| Crystal | Symmetry | Functional | Drude plasma energy (mean over directions) [eV] | Drude plasma energy (in the basal plane) [eV] | Drude plasma energy (along c) [eV] | Resistivity times mean free path, ρλ (mean over directions) [10⁻¹⁶ Ω m²] | Resistivity times mean free path, ρλ (in the basal plane) [10⁻¹⁶ Ω m²] | Resistivity times mean free path, ρλ (along c) [10⁻¹⁶ Ω m²] |
|---|---|---|---|---|---|---|---|---|
| Ag3Al | R-3m | PBEsol | 7.263 | 7.249 | 7.291 | 10.30 | 9.705 | 11.74 |
| Mg3In2 | P-3m1 | PBEsol | 5.779 | 5.562 | 6.191 | 13.21 | 13.56 | 12.55 |